Simulation summary

Crystal	System	Functional	²⁷Al CQ [MHz]	Spin density integrated over the atom's Voronoi cell [electrons]
α-alumina	O vacancy neighboring an Y dopant on an Al site, charge +1, spin 1/2, about C1 symmetry, nucleus: Al with 5 O at 1.79 to 1.98 Å, 2.94 Å from the atom with the most spin	r2SCAN on HSE06 geometries	4.10	0.134
wurtzite aluminum nitride	Al vacancy neighboring a Mg dopant on an Al site, charge -1, spin 3/2, about Cs symmetry, nucleus: Al with 4 N at 1.86 to 1.89 Å, 5.01 Å from the atom with the most spin, mean of 2 alike	DD-PBE0 on HSE06 geometries	-2.80	-0.001